First-principles data

Formula  System  Theory  Remark  Result
H2O adsorbed on Si-terminated Mo3Si(110) precovered with 17.7 O per nm²  1.35 nm² cell  rev-vdW-DF2  the surface itself rearranges; the layer rearranges into a lower form than its reference; the layer has a lower arrangement that the search missed; may include a further rebuilding of the surface  minimum adsorbate–surface O–Si distance 1.83 Å; longest O-H bond length in the adsorbate 1.02 Å
O adsorbed on the Si-terminated (112) surface of tetragonal WSi2 with 9.6 preadsorbed F atoms per nm²  surface cell area 1.24 nm²  rev-vdW-DF2  the surface itself rearranges; may include a further rebuilding of the surface  minimum adsorbate–surface O–Si distance 1.68 Å